[DD-r²SCAN] wurtzite GaN (P63mc), Al on Ga's site next to a vacancy of N, net spin 0 μB at charge +3 and 1 μB at charge +2 (remark: one charge is never the lowest (negative U); the pair isn't bound at some charges; such values missed their lab check): relaxation energy (charge +3, from the geometry of charge +2) = 0.94 eV, Huang Rhys factor (charge +3, from the geometry of charge +2) = 39, effective phonon energy (charge +3, along the +3/+2 configuration coordinate) = 21 meV, relaxation energy (charge +2, from the geometry of charge +3) = 1.03 eV, Huang Rhys factor (charge +2, from the geometry of charge +3) = 39, effective phonon energy (charge +2, along the +3/+2 configuration coordinate) = 24 meV
[r2SCAN meta-GGA] wurtzite aluminum nitride, pair made of scandium substituting for aluminum and an aluminum vacancy defect, total spin moment of 3 μB in the 0 charge state and 2 μB in the -1 charge state (remark: the spin is unsure; such values missed their lab check): relaxation energy (charge 0, from the geometry of charge -1) = 0.51 eV, Huang Rhys factor (charge 0, from the geometry of charge -1) = 11, effective phonon energy (charge 0, along the 0/-1 configuration coordinate) = 35 meV, relaxation energy (charge -1, from the geometry of charge 0) = 0.57 eV, Huang Rhys factor (charge -1, from the geometry of charge 0) = 11, effective phonon energy (charge -1, along the 0/-1 configuration coordinate) = 39 meV
[HSE06 hybrid DFT] m-hafnium oxide, pair made of titanium substituting for hafnium and interstitial lithium, total spin moment of 1 μB in the 0 charge state and 2 μB in the -1 charge state (remark: such values missed their lab check): relaxation energy (charge 0, from the geometry of charge -1) = 0.93 eV, Huang Rhys factor (charge 0, from the geometry of charge -1) = 17, effective phonon energy (charge 0, along the 0/-1 configuration coordinate) = 48 meV, relaxation energy (charge -1, from the geometry of charge 0) = 0.87 eV, Huang Rhys factor (charge -1, from the geometry of charge 0) = 17, effective phonon energy (charge -1, along the 0/-1 configuration coordinate) = 45 meV
[HISS] β-Si3N4 (P63/m), C on Si's site next to Ti on Si's site, net spin 1 μB at charge -1 and 0 μB at charge -2, in a metastable form at charge -2 (remark: it has rearranged away from the named sites; a lower electronic state was found; such values missed their lab check): relaxation energy (charge -1, from the geometry of charge -2) = 2.34 eV, relaxation energy (charge -2, from the geometry of charge -1) = 1.63 eV
[DD-r²SCAN] diamond cubic Si (Fd-3m), Bi on Si's site next to interstitial Si, net spin 1 μB at charge 0 and 0 μB at charge -1 (remark: it has rearranged away from the named sites; such values missed their lab check): relaxation energy (charge 0, from the geometry of charge -1) = 0.04 eV, Huang Rhys factor (charge 0, from the geometry of charge -1) = 1.9, effective phonon energy (charge 0, along the 0/-1 configuration coordinate) = 19 meV, relaxation energy (charge -1, from the geometry of charge 0) = 0.04 eV, Huang Rhys factor (charge -1, from the geometry of charge 0) = 1.9, effective phonon energy (charge -1, along the 0/-1 configuration coordinate) = 19 meV
[HSE06 hybrid DFT] c-boron nitride, manganese substituting for boron, spin state with total moment 3 μB for defect charge +1 and 4 μB for defect charge 0, metastable form of the defect at charge +1 (remark: such values missed their lab check): relaxation energy (charge +1, from the geometry of charge 0) = 0.56 eV, Huang Rhys factor (charge +1, from the geometry of charge 0) = 7.4, effective phonon energy (charge +1, along the +1/0 configuration coordinate) = 63 meV, relaxation energy (charge 0, from the geometry of charge +1) = 0.59 eV, Huang Rhys factor (charge 0, from the geometry of charge +1) = 7.5, effective phonon energy (charge 0, along the +1/0 configuration coordinate) = 67 meV
[DD-r²SCAN] monoclinic zirconia (P21/c, monoclinic), lead substituting for zirconium, total spin moment of 1 μB in the -1 charge state and 0 μB in the -2 charge state (remark: one charge is never the lowest (negative U); such values missed their lab check): relaxation energy (charge -1, from the geometry of charge -2) = 1.02 eV, Huang Rhys factor (charge -1, from the geometry of charge -2) = 19, effective phonon energy (charge -1, along the -1/-2 configuration coordinate) = 49 meV, relaxation energy (charge -2, from the geometry of charge -1) = 1.06 eV, Huang Rhys factor (charge -2, from the geometry of charge -1) = 20, effective phonon energy (charge -2, along the -1/-2 configuration coordinate) = 47 meV
[r2SCAN meta-GGA] hexagonal La2O3 (P-3m1), Ti on La's site, net spin 1 μB at charge 0 and 0 μB at charge -1, in a metastable form at charge 0 (remark: the spin is unsure; such values missed their lab check): relaxation energy (charge 0, from the geometry of charge -1) = 1.06 eV